Simulation summary

## amorphous form of InGaZnO4, In atom (bonded to 5 O; 2.64 Å from the defect) at an O vacancy (charge 0; the missing O was bonded to 3 In and 1 Zn; nearest metals In at 1.7 Å, Zn at 1.7 Å, In at 2.3 Å, In at 2.6 Å and Ga at 3.6 Å)
r2SCAN results
remark: such values missed their lab check, which had only other elements; a learned potential made the glass
quadrupole coupling C_Q of ¹¹⁵In: 284 MHz
field-gradient asymmetry η: 0.15

## amorphous In-Ga-Zn oxide (In:Ga:Zn = 2:1:1), In atom (bonded to 4 O; to 5 O without the defect; 2.68 Å from the defect) at an O vacancy holding one H (charge +1; as H on metal; the missing O was bonded to 4 In; nearest metals In at 2.0 Å, In at 2.3 Å, In at 2.5 Å, In at 2.7 Å and In at 3.6 Å)
r2SCAN results
remark: such values missed their lab check, which had only other elements; a learned potential made the glass
quadrupole coupling C_Q of ¹¹⁵In: -267 MHz
field-gradient asymmetry η: 0.25

## amorphous In-Ga-Zn oxide (In:Ga:Zn = 10:1:1), In atom (bonded to 4 O; to 5 O without the defect; 3.84 Å from the defect) at an O vacancy (charge +2; the missing O was bonded to 3 In; nearest metals In at 1.9 Å, In at 2.2 Å, In at 2.6 Å, In at 3.5 Å and In at 3.7 Å)
r2SCAN results
remark: such values missed their lab check, which had only other elements; a learned potential made the glass; the structure isn't a minimum in HSE06; includes a lasting rearrangement of the glass
quadrupole coupling C_Q of ¹¹⁵In: -296 MHz
field-gradient asymmetry η: 0.38

## amorphous In-Ga oxide (In:Ga = 3:1), In atom (with a share of the trapped electrons; neighbours O at 2.09, 2.26, 2.29 and 2.35 Å; nearest metal Ga at 2.75 Å; 3.53 Å from the defect) at interstitial H (charge -1; as a hydroxyl; nearest metals In at 2.6 Å, Ga at 2.8 Å, Ga at 2.8 Å, In at 2.9 Å and Ga at 3.0 Å)
HSE06 on r2SCAN geometries results
remark: such values missed their lab check, which had only other elements; a learned potential made the glass; it may ionize in a larger cell; metals trap two of the electrons, and in HSE06 such forms are almost never as stable as charge +1; the sign means little, as η is near 1
quadrupole coupling C_Q of ¹¹⁵In: -318 MHz
field-gradient asymmetry η: 0.88

## amorphous form of In2O3, In atom (bonded to 6 O; 3.81 Å from the defect) at an O vacancy holding one H (charge +1; as H on metal; the missing O was bonded to 3 In; nearest metals In at 2.2 Å, In at 2.2 Å, In at 2.3 Å, In at 3.8 Å and In at 3.8 Å)
HSE06 on r2SCAN geometries results
remark: such values missed their lab check, which had only other elements; a learned potential made the glass
quadrupole coupling C_Q of ¹¹⁵In: 175 MHz

## non-crystalline In-Ga oxide of metal composition In:Ga = 1:1, In atom (bonded to 5 O and 1 H; to 5 O without the defect; 1.92 Å from the defect) at interstitial H (charge -1; as H on metal; nearest metals Ga at 1.6 Å, In at 1.9 Å, Ga at 2.7 Å, In at 2.9 Å and Ga at 3.0 Å)
LAK on r2SCAN geometries results
remark: such values missed their lab check, which had only other elements; a learned potential made the glass; usually not the lowest form at this charge
quadrupole coupling C_Q of ¹¹⁵In: -269 MHz

## amorphous InGaZnO_x (In/Ga/Zn molar ratio 4/2/3), In atom (bonded to 5 O; to 6 O without the defect; 3.95 Å from the defect) at interstitial H (charge -1; as H on metal; nearest metals Zn at 1.6 Å, Zn at 2.0 Å, Ga at 2.5 Å, In at 3.2 Å and In at 3.2 Å)
r2SCAN results
remark: such values missed their lab check, which had only other elements; a learned potential made the glass; usually not the lowest form at this charge
quadrupole coupling C_Q of ¹¹⁵In: -214 MHz
field-gradient asymmetry η: 0.28

## non-crystalline In-Zn oxide of metal composition In:Zn = 1:1, In atom (bonded to 5 O at 2.04 to 2.23 Å), defect-free, quenched sample 1
r2SCAN with semicore states results
remark: such values missed their lab check, which had only other elements; a learned potential made the glass
quadrupole coupling C_Q of ¹¹⁵In: -238 MHz